gaseous IrOBr, name: bromooxoiridium
functional: binary-encounter-Bethe (BEB) theory on G0W0 levels//ωB97X-D3(BJ)
remark: not checked against measurements
peak electron-impact total ionization cross section (TICS): 11.4 Å²
E(σ_max) for electron-impact ionization: 74 eV

gaseous PMe2(SiMe3), name: dimethyl(trimethylsilyl)phosphine
functional: binary-encounter-Bethe (BEB) theory on Hartree-Fock orbitals with an ωB97M-V threshold
remark: this method missed its lab check
peak electron-impact total ionization cross section (TICS): 21.7 Å²

gaseous V(NtBu)Cl3, name: (tert-butylimido)trichlorovanadium
functional: binary-encounter-Bethe (BEB) theory on G0W0 levels//ωB97X-D3(BJ)
remark: not checked against measurements
peak electron-impact total ionization cross section (TICS): 26.7 Å²
E(σ_max) for electron-impact ionization: 74 eV

gaseous IMe, name: 1,3-dimethylimidazol-2-ylidene
functional: binary-encounter-Bethe (BEB) theory on G0W0 levels//ωB97X-D3(BJ)
remark: this method missed its lab check
peak electron-impact total ionization cross section (TICS): 17.0 Å²

gaseous AlMe2(NH3), name: amminedimethylaluminium
functional: binary-encounter-Bethe (BEB) theory on Hartree-Fock orbitals with an ωB97M-V threshold
remark: this method missed its lab check
peak electron-impact total ionization cross section (TICS): 13.3 Å²

gaseous Si(NH2)3, name: triamidosilicon
functional: binary-encounter-Bethe (BEB) theory on G0W0 levels//ωB97X-D3(BJ)
remark: this method missed its lab check
peak electron-impact total ionization cross section (TICS): 12.2 Å²

gaseous Ge(SiH3)4, name: tetrakis(silyl)germane
functional: binary-encounter-Bethe (BEB) theory on Hartree-Fock orbitals with an ωB97M-V threshold
remark: this method missed its lab check
peak electron-impact total ionization cross section (TICS): 21.7 Å²

gaseous BCl2(OSiH3), name: dichloro(siloxy)borane
functional: binary-encounter-Bethe (BEB) theory on G0W0 levels//ωB97X-D3(BJ)
remark: this method missed its lab check
peak electron-impact total ionization cross section (TICS): 13.7 Å²

gaseous AsCl2(SMe), name: dichloro(methanethiolato)arsine
functional: binary-encounter-Bethe (BEB) theory on G0W0 levels//ωB97X-D3(BJ)
remark: this method missed its lab check
peak electron-impact total ionization cross section (TICS): 17.8 Å²

gaseous HfClBr2, name: dibromochlorohafnium
functional: binary-encounter-Bethe (BEB) theory on G0W0 levels//ωB97X-D3(BJ)
remark: not checked against measurements
peak electron-impact total ionization cross section (TICS): 16.3 Å²
E(σ_max) for electron-impact ionization: 62 eV

gaseous GaClBr2, name: dibromochlorogallium
functional: binary-encounter-Bethe (BEB) theory on Hartree-Fock orbitals with an ωB97M-V threshold
remark: this method missed its lab check
peak electron-impact total ionization cross section (TICS): 12.9 Å²

gaseous GaCl2(NMe3), name: dichloro(trimethylamine)gallium
functional: binary-encounter-Bethe (BEB) theory on Hartree-Fock orbitals with an ωB97M-V threshold
remark: this method missed its lab check
peak electron-impact total ionization cross section (TICS): 19.0 Å²

gaseous AlCl(PH3), name: chloro(phosphine)aluminium
functional: binary-encounter-Bethe (BEB) theory on Hartree-Fock orbitals with an ωB97M-V threshold
remark: this method missed its lab check
peak electron-impact total ionization cross section (TICS): 11.7 Å²

gaseous SeO2, name: selenium dioxide
functional: binary-encounter-Bethe (BEB) theory on G0W0 levels//ωB97X-D3(BJ)
remark: this method missed its lab check
peak electron-impact total ionization cross section (TICS): 6.44 Å²

gaseous butyrolactone, name: γ-butyrolactone
functional: binary-encounter-Bethe (BEB) theory on G0W0 levels//ωB97X-D3(BJ)
remark: this method missed its lab check
peak electron-impact total ionization cross section (TICS): 12.3 Å²

gaseous InH2(NHMe), name: dihydrido(methylamido)indium
functional: binary-encounter-Bethe (BEB) theory on G0W0 levels//ωB97X-D3(BJ)
remark: this method missed its lab check
peak electron-impact total ionization cross section (TICS): 11.2 Å²

gaseous AlH(NH2)2, name: diamidohydridoaluminium
functional: binary-encounter-Bethe (BEB) theory on Hartree-Fock orbitals with an ωB97M-V threshold
remark: this method missed its lab check
peak electron-impact total ionization cross section (TICS): 8.45 Å²

gaseous WCpH, name: (cyclopentadienyl)hydridotungsten
functional: binary-encounter-Bethe (BEB) theory on G0W0 levels//ωB97X-D3(BJ)
remark: not checked against measurements
peak electron-impact total ionization cross section (TICS): 20.0 Å²
E(σ_max) for electron-impact ionization: 65 eV

gaseous InMe2I, name: iododimethylindium
functional: binary-encounter-Bethe (BEB) theory on Hartree-Fock orbitals with an ωB97M-V threshold
remark: this method missed its lab check
peak electron-impact total ionization cross section (TICS): 15.3 Å²

gaseous MnCp(C2H4)(CO)2, name: dicarbonyl(cyclopentadienyl)(ethylene)manganese
functional: binary-encounter-Bethe (BEB) theory on G0W0 levels//ωB97X-D3(BJ)
remark: not checked against measurements
peak electron-impact total ionization cross section (TICS): 28.0 Å²
E(σ_max) for electron-impact ionization: 82 eV

gaseous CF3CHFCHF2, name: 1,1,1,2,3,3-hexafluoropropane
functional: binary-encounter-Bethe (BEB) theory on G0W0 levels//ωB97X-D3(BJ)
remark: this method missed its lab check
peak electron-impact total ionization cross section (TICS): 12.1 Å²

gaseous SiMe3(Me-amd), name: (N,N'-dimethylacetamidinato)trimethylsilane
functional: binary-encounter-Bethe (BEB) theory on Hartree-Fock orbitals with an ωB97M-V threshold
remark: this method missed its lab check
peak electron-impact total ionization cross section (TICS): 26.0 Å²

gaseous LaCl2(OMe), name: dichloro(methoxo)lanthanum
functional: binary-encounter-Bethe (BEB) theory on G0W0 levels//ωB97X-D3(BJ)
remark: not checked against measurements
peak electron-impact total ionization cross section (TICS): 17.6 Å²
E(σ_max) for electron-impact ionization: 70 eV

gaseous BCl2I, name: dichloroiodoborane
functional: binary-encounter-Bethe (BEB) theory on Hartree-Fock orbitals with an ωB97M-V threshold
remark: this method missed its lab check
peak electron-impact total ionization cross section (TICS): 12.5 Å²

gaseous Ga(SH)3, name: tris(sulfanyl)gallium
functional: binary-encounter-Bethe (BEB) theory on G0W0 levels//ωB97X-D3(BJ)
remark: this method missed its lab check
peak electron-impact total ionization cross section (TICS): 15.3 Å²

gaseous C5F10O, name: perfluoro(3-methyl-2-butanone)
functional: binary-encounter-Bethe (BEB) theory on G0W0 levels//ωB97X-D3(BJ)
remark: this method missed its lab check
peak electron-impact total ionization cross section (TICS): 19.6 Å²

gaseous CrCpF, name: (cyclopentadienyl)fluorochromium
functional: binary-encounter-Bethe (BEB) theory on Hartree-Fock orbitals with an ωB97M-V threshold
remark: not checked against measurements
peak electron-impact total ionization cross section (TICS): 14.3 Å²
E(σ_max) for electron-impact ionization: 84 eV

gaseous VPhCl3, name: trichloro(phenyl)vanadium
functional: binary-encounter-Bethe (BEB) theory on Hartree-Fock orbitals with an ωB97M-V threshold
remark: not checked against measurements
peak electron-impact total ionization cross section (TICS): 23.5 Å²
E(σ_max) for electron-impact ionization: 76 eV

gaseous CrOF2, name: difluorooxochromium
functional: binary-encounter-Bethe (BEB) theory on G0W0 levels//ωB97X-D3(BJ)
remark: not checked against measurements
peak electron-impact total ionization cross section (TICS): 7.10 Å²
E(σ_max) for electron-impact ionization: 114 eV

gaseous NbF5(PMe3), name: pentafluoro(trimethylphosphine)niobium
functional: binary-encounter-Bethe (BEB) theory on G0W0 levels//ωB97X-D3(BJ)
remark: not checked against measurements
peak electron-impact total ionization cross section (TICS): 22.0 Å²
E(σ_max) for electron-impact ionization: 92 eV

gaseous Ta(CH2SiMe3)Cl4, name: tetrachloro(trimethylsilylmethyl)tantalum
functional: binary-encounter-Bethe (BEB) theory on Hartree-Fock orbitals with an ωB97M-V threshold
remark: not checked against measurements
peak electron-impact total ionization cross section (TICS): 29.5 Å²
E(σ_max) for electron-impact ionization: 72 eV

gaseous S2F2, name: disulfur difluoride
functional: binary-encounter-Bethe (BEB) theory on G0W0 levels//ωB97X-D3(BJ)
remark: this method missed its lab check
peak electron-impact total ionization cross section (TICS): 8.58 Å²